{"compound": "AlPdCr4S8", "space_group": "F-43m", "system": "spins up-up-down-down", "method": "MVS", "largest on-site spin moment [μB]": 2.967}
{"compound": "C6H7N3O3", "space_group": "P2_1/c", "system": "+0.8% biaxial strain in the (001) plane", "method": "r²SCAN", "remark": "doubtful", "electron band mass [m0]": 4.71}
{"compound": "NiCuYGe2", "space_group": "I-4m2", "method": "WC", "mean atomic volume [Å³ per atom]": 16.2}
{"compound": "Ag3Au3In2", "space_group": "C2", "method": "r²SCAN", "a [Å]": 5.992, "cell parameter along the b axis [Å]": 16.41, "lattice parameter c [Å]": 5.980, "mass per unit volume [g/cm^3]": 12.93, "mean nearest-neighbour (NN) spacing [Å]": 2.909, "angle β between the conventional lattice vectors a and c [°]": 91.18}
{"compound": "CaTiAs2O8", "space_group": "P-3", "method": "PBEsol", "mean atomic volume [Å³ per atom]": 13.5}
{"compound": "CsCl-type RuTi", "system": "+0.75% uniaxial strain along [111]", "method": "HSE06", "calculated band gap [eV]": 0.00, "experiment": "unstrained RuTi (B2, Pm-3m): band gap = 0 eV (a metal, no gap)"}
{"compound": "SiH8", "space_group": "I-4m2", "system": "at 1 GPa", "method": "r2SCAN+D3(BJ)", "directionally averaged hole effective mass (harmonic mean) [m0]": 2.164}
{"compound": "Cd5Hg2S7", "space_group": "I-4m2", "method": "PBEsol", "mass per unit volume [g/cm^3]": 5.660, "mean nearest-neighbour (NN) spacing [Å]": 2.527, "a [Å]": 4.133, "lattice parameter c [Å]": 40.80, "mean distance d_avg of the 4 nearest atoms from the Cd site [Å]": 2.523}
{"compound": "CoV3", "space_group": "Pm-3n", "method": "r2SCAN+rVV10", "average DOS within approximately ±0.2 eV of the Fermi level [states/eV per atom]": 0.637}
{"compound": "Mn3Si (trimanganese silicide)", "space_group": "Fm-3m", "system": "+1% biaxial strain in the (001) plane", "method": "PBEsol", "remark": "doubtful", "orbital moment m_orb of the most strongly magnetic element [μB]": 0.012, "strain energy per atom [meV per atom]": 1.840, "mean in-plane stress (negative in compression) [GPa]": 2.905}
{"compound": "RhCo2W", "space_group": "I4/mmm", "system": "at 5 GPa", "method": "PET-OMat-S (machine-learned potential)", "mean atomic volume [Å³ per atom]": 12.5}
{"compound": "Ni3NbGe2", "space_group": "P6_3/mmc", "method": "LDA", "remark": "doubtful: it includes the strain energy of another functional's geometry", "formation enthalpy [eV/atom]": -0.41}
{"compound": "Sc3Al", "space_group": "Pm-3m", "method": "HSEsol", "C44 [GPa]": 58.39, "Hill-averaged Poisson ratio": 0.218, "longitudinal sound velocity vl (polycrystalline) [km/s]": 6.466, "S-wave velocity of the polycrystalline material [km/s]": 3.882, "Debye temperature from elastic wave velocities [K]": 460.5}
{"compound": "RaIrPdSe6", "space_group": "P-6m2", "method": "HSE06", "remark": "doubtful: it includes the strain energy of another functional's geometry", "formation enthalpy [eV/atom]": -0.44}
{"compound": "Sc2SiSe", "space_group": "R-3m", "method": "TM", "calculated band gap [eV]": 0.00}
{"compound": "ordered Si0.5Ge0.5", "space_group": "P-6m2", "system": "+1.5% biaxial strain in the (10-10) plane", "method": "PBEsol", "calculated smallest valence-to-conduction band gap at the same k-point [eV]": 0.507}